Simulation summary

DFT (LDA) predicts that Hf₂ZrS₂TeSe₃ [Cm, No. 8] (remark: doubtful: it includes the strain energy of another functional's geometry) has a mixing energy relative to Hf₂ZrS₂Se₄ and Hf₂ZrS₂Te₄ in the C2/m structure of 6.815 meV/atom.